| Formula | Symmetry | Case | Functional | Remark | Result |
|---|---|---|---|---|---|
| zinc-blende carborundum | - | Cl on the C site | G0W0@r2SCAN + r2SCAN relaxation energies | an unsure finite-size correction; not converged with the cell's size; not checked against measurements | (3+/2+) charge transition level above the VBM 1.46 eV |
| Al7InN8 | #8 | As on the In site, atomically ordered alloy | DD-RSH-CAM | - | (2+/0) charge transition level above the VBM 3.85 eV; (2+/0) charge transition level below the CBM 1.38 eV |
| rock-salt magnesium monoxide | - | B on the O site | HSE06 | the host's gap may be too narrow | (-/2-) charge transition level above the VBM 5.82 eV; (-/2-) charge transition level below the CBM 0.72 eV |
| zinc-blende aluminum monophosphide | - | Be on the Al site | r2SCAN with HSE06 band edges + a hydrogenic model with r2SCAN's band mass | this method missed its lab check | (0/-) charge transition level above the VBM 0.14 eV; (0/-) charge transition level below the CBM 2.14 eV |
| molybdenite (moly disulfide) | #194 | interstitial Al | HSE06 | a lower state may be missing; this method missed its lab check | (2+/+) charge transition level above the VBM 0.44 eV; (2+/+) charge transition level below the CBM 1.00 eV |
| Pt substitutional at the Se site of freestanding single-layer 2H-WSe2 | - | - | r2SCAN+rVV10 + spin-orbit coupling | such values missed their lab check | (0/-) charge transition level above the VBM 1.52 eV; (0/-) charge transition level below the CBM -0.11 eV; Fermi-level position of the 0/-1 charge-state transition, with the vacuum level as zero -3.57 eV |
| a-InGaZnO (In:Ga:Zn = 2:3:1) with one O atom replaced by N | - | at an O position whose bonds measured 1.87 and 2.04 Å to Ga and 2.26 and 2.41 Å to In before the defect was created | HSE06 | a learned potential made the glass; not checked against measurements, and a related check on crystals missed; one site in one model; may include the glass's own relaxation | (+/-) charge transition level above the VBM 1.42 eV |
| interstitial O in amorphous In-Ga oxide (In:Ga = 2:1) | - | at a site where it rests at charge 0 as a peroxide ion, with O bonded to In at 2.26 Å, In at 2.35 Å, and O bonded to Ga at 1.93 Å, In at 2.21 Å, In at 2.40 Å | HSE06 | a learned potential made the glass; not checked against measurements, and a related check on crystals missed; one site in one model; includes a lasting rearrangement of the glass | (0/2-) charge transition level above the VBM 1.38 eV |
| alpha-GeTe | R3m | interstitial Cr | HSE06 | a lower state may be missing; spin-orbit coupling matters here, and is left out; a less sure level; may be too deep; less sure for a partly filled d or f shell; this method missed its lab check | (+/0) charge transition level above the VBM 0.72 eV; (+/0) charge transition level below the CBM 0.01 eV |
| vacancy of S beside a vacancy of S across the layer in free-standing monolayer GeS (puckered) | - | - | r2SCAN+rVV10 | such values missed their lab check | (+/0) charge transition level above the VBM 0.17 eV; (+/0) charge transition level below the CBM 1.81 eV; Fermi-level position of the +1/0 charge-state transition, with the vacuum level as zero -5.17 eV; (0/-) charge transition level above the VBM 1.54 eV; (0/-) charge transition level below the CBM 0.44 eV; Fermi-level position of the 0/-1 charge-state transition, with the vacuum level as zero -3.79 eV |
| ferroelectric orthorhombic hafnium(IV) oxide | - | interstitial P | HSE06 | a lower state may be missing; an unsure finite-size correction; the host's gap may be too narrow; this method missed its lab check | (5+/3+) charge transition level above the VBM 2.53 eV; (5+/3+) charge transition level below the CBM 3.54 eV |
| cubic yttrium sesquioxide | - | complex of interstitial H and F on the O site, lowest formation energy configuration for each q | HSE06 | the pair may not be bound; not checked against measurements | (2+/0) charge transition level above the VBM 3.16 eV; d(E_T − E_V)/dp, +2/0 level -3 meV/GPa; pressure coefficient of the (+2/0) transition level relative to the conduction band, as depth below the CBM 32 meV/GPa |
| cubic diindium trioxide | - | Sc on the In site, In site surrounded by 6 O atoms averaging 2.19 Å away, m_tot(q = +1) = 1 μB, m_tot(q = 0) = 0 μB | HSE06 | the host itself traps this carrier about as well | (+/0) charge transition level above the VBM 0.18 eV; (+/0) charge transition level below the CBM 2.43 eV |
| monoclinic gallium sesquioxide | - | complex of interstitial H and N on the O site, lowest formation energy configuration for each q | DD-r2SCAN | the pair may not be bound; not checked against measurements | (2+/0) charge transition level above the VBM 1.77 eV; d(E_T − E_V)/dp, +2/0 level -9 meV/GPa; pressure coefficient of the (+2/0) transition level relative to the conduction band, as depth below the CBM 54 meV/GPa |
| alpha-quartz SiO2 | P3221 | vacancy of O next to a vacancy of Si, net spin 0 μB at charge +2 and 1 μB at charge +1, in a metastable form at charge +1 | HISS | one charge is never the lowest (negative U); this method missed its lab check | (2+/+) charge transition level above the VBM 4.18 eV; (2+/+) charge transition level below the CBM 4.80 eV |
| Ag on Sn's site in free-standing monolayer 1T-SnS2 | - | - | r2SCAN+rVV10 | the same atoms are lower as another defect; such values missed their lab check | (2+/+) charge transition level above the VBM -0.60 eV; (2+/+) charge transition level below the CBM 2.56 eV; Fermi-level position of the +2/+1 charge-state transition, with the vacuum level as zero -7.72 eV; (+/0) charge transition level above the VBM 0.29 eV; (+/0) charge transition level below the CBM 1.67 eV; Fermi-level position of the +1/0 charge-state transition, with the vacuum level as zero -6.83 eV |
| diamond (carbon) | - | substitutional Sn atom | DD-RSH-CAM | not converged with the cell's size | (+/0) charge transition level above the VBM 0.39 eV; (+/0) charge transition level below the CBM 5.17 eV |
| GaAl7N8 | Cm | Bi on Ga's site, an ordered alloy | G0W0@r2SCAN + r2SCAN relaxation energies | spin-orbit coupling matters here, and is left out; the host's gap may be too narrow; not converged with the cell's size; not checked against measurements | (+/0) charge transition level above the VBM 2.83 eV; (0/-) charge transition level above the VBM 5.12 eV |
| Te_S point defect in suspended monolayer 1T-ZrS2 | - | - | r2SCAN+rVV10 | one charge is never the lowest in HSE06 (negative U); such values missed their lab check | (2+/+) charge transition level above the VBM -0.02 eV; (2+/+) charge transition level below the CBM 1.55 eV; Fermi-level position of the +2/+1 charge-state transition, with the vacuum level as zero -6.82 eV; (+/0) charge transition level above the VBM 0.04 eV; (+/0) charge transition level below the CBM 1.50 eV; Fermi-level position of the +1/0 charge-state transition, with the vacuum level as zero -6.76 eV |
| wurtzite GaN | P63mc | Mo on Ga's site, net spin 1 μB at charge +2 and 2 μB at charge +1 | HISS | this method missed its lab check | (2+/+) charge transition level above the VBM 1.38 eV; (2+/+) charge transition level below the CBM 2.68 eV |
| ferroelectric lithium metatantalate | - | Sb on the Li site | r2SCAN with HSE06 band edges | an unsure finite-size correction; the host's gap is unsure | (4+/2+) charge transition level above the VBM 3.23 eV; (4+/2+) charge transition level below the CBM 2.21 eV |
| interstitial Ru in Si-rich a-SiN:H (13 at.% H) | - | averaged over the lowest-energy site in each cell | PBEsol on r2SCAN geometries | not checked against measurements; the glass is a bond-switching model | (2+/+) charge transition level above the VBM 0.05 eV; (+/0) charge transition level above the VBM 0.26 eV; (0/-) charge transition level above the VBM 1.97 eV |
| additional Ru atom in porous low-k organosilicate (SiCOH) containing two CH3 groups for every three Si | - | averaged over the lowest-energy site in each cell | r2SCAN | not checked against measurements; the glass is a bond-switching model | (2+/+) charge transition level above the VBM 0.90 eV; (+/0) charge transition level above the VBM 2.48 eV; (0/-) charge transition level above the VBM 4.85 eV |
| BN | F-43m | C on B's site next to a vacancy of B, in its lowest form at each charge | HSE06 | not checked against measurements | (0/-) charge transition level above the VBM 2.29 eV; d(E_T − E_V)/dp, 0/-1 level 4 meV/GPa; pressure coefficient of the (0/-1) transition level relative to the conduction band, as depth below the CBM 0 meV/GPa |